When Ca3Ga4Si2 in C2/m (-1% uniaxial strain along [100]) is calculated with GAM, the density of states within about 0.2 eV of the Fermi energy is 0.326 states/eV per atom.
We ran SCAN on GaAl3Cd2S8 in C2 and found that its theoretical E_gap is 3.21 eV.
When In2NiPd in P3m1 is calculated with PET-OMat-S (machine-learned potential), the single-crystal elastic constant C11 is 50.10 GPa, the single-crystal elastic constant C12 is 45.03 GPa, the single-crystal elastic constant C13 is 58.03 GPa, the single-crystal elastic constant C33 is 110.1 GPa and the single-crystal elastic constant C44 is -19.44 GPa.
We ran WC on Cr3Ge in Fm-3m (remark: doubtful) and found that its density of states within about 0.2 eV of the Fermi energy is 0.851 states/eV per atom, its average electron speed at the Fermi level is 2.195 10⁵ m/s, its spin polarisation near the Fermi level is -51.27 % and its highest spin magnetic moment among all atomic sites is 1.370 μB.
We ran HSE06 on RuNi2Si4 in R-3m and found that its E_form is -0.38 eV atom⁻¹.
When NiVBaP2 in I-4m2 ((001) biaxial strain, ε_∥ = +2%, ε_⊥ = 0) is calculated with SCAN, the magnetization M is 0.21 μ_B/atom.
We ran optPBE-vdW on Pd2Co7 in P-31m and found that its density of states within about 0.2 eV of the Fermi energy is 0.986 states/eV per atom, its spin polarisation near the Fermi level is -71.44 % and its highest spin magnetic moment among all atomic sites is 1.753 μB.
When In2Co2AgAu in P3m1 is calculated with PBEsol, the magnetization M is 0.25 μ_B/atom.